{"formula": "KCdCl2Br", "sg": "P4/mmm, tetragonal", "xc": "TASK", "electron band mass [m_e]": 0.28}
{"formula": "RbLiCuAs", "sg": "P21/m, monoclinic", "case": "+1% biaxial strain in the (001) plane", "xc": "TASK", "electron band mass [m_e]": 0.35}
{"formula": "4H-germanium carbide", "sg": "P63mc, hexagonal", "case": "-4.5% uniaxial strain along [0001]", "xc": "PBEsol", "electron band mass [m_e]": 0.34}
{"formula": "Pb4Sn4SeTe7", "sg": "R3m, rhombohedral", "xc": "rSCAN", "remark": "doubtful", "electron band mass [m_e]": 0.14}
{"formula": "Li2TeI6", "sg": "R-3", "xc": "mBJ", "remark": "doubtful", "electron band mass [m_e]": 3.00}
{"formula": "Lu3AlO6", "sg": "Cmc21, orthorhombic", "case": "+3.6% biaxial strain in the (100) plane, other dimensions held", "xc": "r²SCAN", "electron band mass [m_e]": 0.37}
{"formula": "LiIn2S3I", "sg": "Cm, monoclinic", "case": "on the lattice of LiIn2Se3I", "xc": "HSE06", "electron band mass [m_e]": 0.31}
{"formula": "LiPbCoH6", "sg": "P3m1", "xc": "PBEsol", "electron band mass [m_e]": 1.11}
{"formula": "wolframite-type scandium orthotantalate", "sg": "P2/c, monoclinic", "case": "+2.4% uniaxial strain along [010]", "xc": "PBEsol", "electron band mass [m_e]": 1.53}
{"formula": "hexagonal boron nitride", "case": "+1.5% uniaxial strain along [1-100]", "xc": "r²SCAN+rVV10", "electron band mass [m_e]": 0.54}
{"formula": "rhombohedral double perovskite Ba2BiTaO6", "case": "+2.4% shear strain between [1-100] and [0001]", "xc": "HSE06", "electron band mass [m_e]": 0.48}
{"formula": "Na2CdBr4", "sg": "Cmmm, orthorhombic", "xc": "PBEsol", "electron band mass [m_e]": 0.36}
{"formula": "tetragonal SrSnO3", "sg": "I4/mcm", "case": "-1.5% biaxial strain in the (001) plane", "xc": "r²SCAN", "electron band mass [m_e]": 0.31}
{"formula": "CsCdCO3F", "sg": "P-6m2, hexagonal", "xc": "BLYP", "electron band mass [m_e]": 0.38}
{"formula": "Li7TaO6", "sg": "R3", "case": "+1% biaxial strain in the (10-10) plane, other dimensions held", "xc": "r²SCAN", "remark": "doubtful", "electron band mass [m_e]": 2.69}
{"formula": "C8H8I4", "sg": "P21/c, monoclinic", "case": "+2% uniaxial strain along [010]", "xc": "rVV10", "electron band mass [m_e]": 1.85}
{"formula": "benzene I (C6H6)", "xc": "r²SCAN+D3(BJ)", "electron band mass [m_e]": 1.68}
{"formula": "Ba2ZrSnS6", "sg": "Pmn21, orthorhombic", "xc": "r²SCAN", "electron band mass [m_e]": 0.40}
{"formula": "Mg3HgZn4Se8", "sg": "P3m1, trigonal", "xc": "PBEsol", "electron band mass [m_e]": 0.09}
{"formula": "Na5H4F", "sg": "R-3m", "case": "-1% biaxial strain in the (0001) plane", "xc": "PBEsol", "electron band mass [m_e]": 0.50}
{"formula": "Ba2TiSnO6", "sg": "Fm-3m, cubic", "xc": "r²SCAN+rVV10", "remark": "doubtful", "electron band mass [m_e]": 3.02}
{"formula": "Mg4SSe2Te", "sg": "Ama2", "xc": "mBJ", "electron band mass [m_e]": 0.31}
{"formula": "SbPbF7", "sg": "P-1, triclinic", "case": "at 4 GPa", "xc": "HSE06", "electron band mass [m_e]": 1.03}
{"formula": "Cu2ZnCdGa2S6", "sg": "P1, triclinic", "case": "+1.2% biaxial strain in the (001) plane", "xc": "r²SCAN+D3(BJ)", "electron band mass [m_e]": 0.16}